Simulation summary

freestanding HfO2 membrane with (100) faces and 4 cation layers, derived from the polar oIII polymorph (Pca2_1), polar c axis, coverage of 2 H2O per 25 Å² on each face by one-shot HSE06 on r2SCAN+rVV10 orbitals and geometries (remark: not checked against measurements; sensitive to the arrangement of H; the k-mesh can miss a band edge) => ionisation energy (mean of both faces) 6.81 eV, electron affinity χ (two-surface average) 0.65 eV, computed band-gap energy (counting any surface states) 6.16 eV